First-principles data

- PbSi₃C₃Sn [Pm, No. 6], (001) in-plane biaxial strain of +2%: r²SCAN average volume per atom 16.4 Å³/atom
- Ca₂Rh₃Ni [R-3m, No. 166]: PET-OMat-S (machine-learned potential) average volume per atom 17.3 Å³/atom